Within HSE06 on r2SCAN+rVV10 geometries, a single-layer SnS sheet with the SnS-type lattice (biaxial strain of +2%, optimized from a polar starting geometry) (remark: not checked against measurements) is found to have a calculated band gap Eg of 2.36 eV.

Within PBE0-D3(BJ), the gas-phase reaction WCl4(OiPr)2 → WCl3(OiPr)2 + Cl is found to have a W-Cl bond distance to the departing ligand in the reactant complex of 2.360 Å, a total bond order to the leaving ligand (Wiberg-Mayer analysis) of 0.75, a relaxed force constant of the breaking bond of 165 N/m, a total Bader charge of the departing ligand in the reactant complex of -0.54 e and a vertical bond dissociation energy, electronic energy only of 330 kJ mol⁻¹.